Simulation summary

| Formula | Case | Theory | Remark | Transition-state energy (relative to the separated reactants) [eV] | Activation barrier (from the adsorbed state) [eV] |
|---|---|---|---|---|---|
| amorphous SiO2 film surface with an areal OH density of 4.1/nm² | reaction O-H* + Ru(EtCp)2 → O-Ru(EtCp)* + EtCpH (Ru(EtCp)2 = bis(ethylcyclopentadienyl)ruthenium) at a full inhibitor layer of (diethylamino)trimethylsilane (bound by SiMe3(NEt2) + H* → SiC3H9* + C4H11N; 2.8 per nm²), supercell area of 1.45 nm² | r2SCAN+rVV10 | not checked against measurements; from a constrained structure, not a true saddle; one patch of a glass that a learned potential made; the slab has a lower form | 4.93 | 5.54 |